mBEEF predicts that the (100) surface of CaMnSb2 (space group P4/nmm) (6.4 Å film) (remark: not the ground state) has a N(E) within ~0.2 eV of E$_{F}$ of 0.511 states/eV per atom, a DOS spin polarization near E$_{F}$ of 38.79 % and a highest spin moment of any atom of 3.119 μB.